r²SCAN run on Hg1 S3 Te1 Zn3 (Amm2, no. 38) finished: mean electron effective mass = 0.13 m_e
HISS run on F1 Fe1 Na1 O4 S1 (P-1, no. 2) finished: calculated gap between filled and empty levels = 5.984 eV, largest spin moment on one atom = 3.552 μB
PBEsol run on HfPd2Au (P4/mmm), (110) surface, 12.1 Å film finished: surface energy = 1.48 J/m2
vdW-DF-C09 run on Ba1 Co1 O5 Ta1(010) (C2/c, no. 15), 9.5 Å thick (remark: doubtful: it includes the strain energy of another functional's geometry) finished: surface energy = 1.73 J/m2
PET-OMAD-S (machine-learned potential) run on Hf1 Mg1 Sn2 (R-3m, no. 166) finished: elastic constant C44 = 36.11 GPa, Poisson's ratio (Hill average) = 0.286, longitudinal speed of sound in a polycrystal = 3.877 km/s, transverse speed of sound in a polycrystal = 2.122 km/s, elastic Debye temperature = 251.6 K
HSE06 run on Se1 Te1 Tl1 Y1(11-20) (P-6m2, no. 187), 6.3 Å thick finished: mean distance to the nearest neighbour = 2.911 Å, distance between the film's outermost nuclei = 5.637 Å, shortest distance between two atoms = 2.717 Å
SevenNet-l3i5 (machine-learned potential) run on Mo2 Nb1 W3(110) (Imma, no. 74), 4.0 Å thick finished: surface energy = 3.89 J/m2
r2SCAN+SOC run on Au1 La2 Mg4 Ni1 (Amm2, no. 38), La_i^0 center, 32-atom supercell, referenced to the pure elements finished: formation energy = 2.52 eV